DFT results

rhombohedral FeO7VW (space group R3) was studied in r2SCAN+U, where its mass density equals 3.80 g/cm³.
TaTe2 (space group R3m) was studied in r2SCAN+rVV10, where its mass density equals 8.82 g/cm³, its energy relative to the most stable decomposition products equals 23 meV/atom and its DOS at EF equals 0.41 per eV per atom. Experiment gives TaTe2 (C2/m) a density of 9.4 g/cm³.
RbCo2O3(TeO3) (space group R3) was studied in r2SCAN+rVV10, where its mass density equals 4.73 g/cm³, its energy relative to the most stable decomposition products equals 261 meV/atom and its cohesive energy equals 4.21 eV per atom.
Within r²SCAN, rhombohedral Cr3Fe3S8 (space group R-3m) is found to have a mass density of 3.93 g/cm³, an energy relative to the most stable decomposition products of 8 meV/atom, a cohesive energy of 4.26 eV per atom and a DOS at EF of 0.59 per eV per atom.
BaMnSi (space group P4mm) was studied in r²SCAN, where its mass density equals 4.38 g/cm³, its energy relative to the most stable decomposition products equals 45 meV/atom, its cohesive energy equals 3.69 eV per atom and its DOS at EF equals 0.36 per eV per atom.
Within r2SCAN+rVV10, Ag3ScCl6 (space group R-3) is found to have a mass density of 4.18 g/cm³, an energy relative to the most stable decomposition products of 19 meV/atom and a cohesive energy of 3.55 eV per atom.
cubic Re3RuTi4 (space group Im-3m) was studied in GGA-PBE, where its mass density equals 11.76 g/cm³, its energy relative to the most stable decomposition products equals 0 meV/atom, its cohesive energy equals 6.90 eV per atom and its DOS at EF equals 0.61 per eV per atom.
CrO(OH) (space group R3m) was studied in r2SCAN+rVV10, where its mass density equals 4.13 g/cm³, its energy relative to the most stable decomposition products equals 19 meV/atom and its cohesive energy equals 4.91 eV per atom. Experiment gives CrO(OH) (bracewellite, Pnma) a density of 4.286 g/cm³ (X-ray density).
Within r²SCAN, triclinic Mn5NNa5P4 (space group P-1) is found to have a mass density of 3.22 g/cm³, an energy relative to the most stable decomposition products of 34 meV/atom and a cohesive energy of 3.28 eV per atom.
Within r2SCAN+rVV10, rhombohedral KS2Y (space group R-3m) is found to have a mass density of 3.13 g/cm³, an energy relative to the most stable decomposition products of -213 meV/atom and a cohesive energy of 5.06 eV per atom.
orthorhombic BiBr3Cs4 (space group Imma) was studied in HSE06+D3, where its mass density equals 5.13 g/cm³ and its energy relative to the most stable decomposition products equals 19 meV/atom.
Within r²SCAN, rhombohedral F12Mn3Mo2 (space group R-3) is found to have a mass density of 4.22 g/cm³, an energy relative to the most stable decomposition products of 58 meV/atom and a cohesive energy of 4.55 eV per atom.
Within r2SCAN+D4, triclinic Cl5OPS (space group P-1) is found to have a mass density of 2.06 g/cm³ and an energy relative to the most stable decomposition products of 41 meV/atom.
hexagonal AsNiY (space group P63/mmc) was studied in r²SCAN, where its mass density equals 6.80 g/cm³, its energy relative to the most stable decomposition products equals 47 meV/atom, its cohesive energy equals 5.05 eV per atom and its DOS at EF equals 0.44 per eV per atom.
rhombohedral ordered CdTe0.5Se0.5 (space group R3m) was studied in r2SCAN+rVV10, where its mass density equals 5.70 g/cm³, its energy relative to the most stable decomposition products equals 19 meV/atom and its cohesive energy equals 2.57 eV per atom.
Within GGA-PBE, KAuSn2Sb (space group I4mm) is found to have a mass density of 6.65 g/cm³, an energy relative to the most stable decomposition products of 12 meV/atom, a cohesive energy of 2.87 eV per atom and a DOS at EF of 0.26 per eV per atom.